| Compound | Space group | Theory | ΔHf [eV per atom] |
|---|---|---|---|
| TiAlO3 | R-3 | PBEsol | -2.95 |
| monoclinic C4H6As10 | P2_1/c | r²SCAN+D3(BJ) | 0.49 |